Mo((CH3)3CN)2Cl2 adsorbed on Mo(110) precovered with 3.4 C2H5 per nm², 1.75 nm² cell; RPBE//rev-vdW-DF2 (remark: the same calculation in rev-vdW-DF2 missed its lab check on clean surfaces; it may split as it lands; an adsorbed state may be short-lived); ΔE$_{ads}$ relative to the clean surface (positive = weaker adsorption) 2.24 eV
adsorbed OH on Rh(111) bearing 1.3 preadsorbed 1,1,1,5,5,5-hexafluoroacetylacetonate (hfac) groups per nm², 1.57 nm² cell, hfac: hexafluoroacetylacetonate; RPBE//rev-vdW-DF2 (remark: the same calculation in rev-vdW-DF2 missed its lab check on clean surfaces; the clean surface's cell may differ in width); ΔE$_{ads}$ relative to the clean surface (positive = weaker adsorption) -0.12 eV
Ir(acac)(CO)2 adsorbed on Ir(111) precovered with 3.7 NH per nm², 1.61 nm² cell, acac: acetylacetonate; rev-vdW-DF2 (remark: this method missed its lab check on clean surfaces; the layer has a lower arrangement that the search missed; the search may have missed a lower arrangement of the layer); ΔE$_{ads}$ relative to the clean surface (positive = weaker adsorption) 0.36 eV
Ru(C2H5)Cp(CO)2 adsorbed on Ru(0001) precovered with 5.0 O per nm², 1.59 nm² cell; rev-vdW-DF2 (remark: this method missed its lab check on clean surfaces); ΔE$_{ads}$ relative to the clean surface (positive = weaker adsorption) 0.56 eV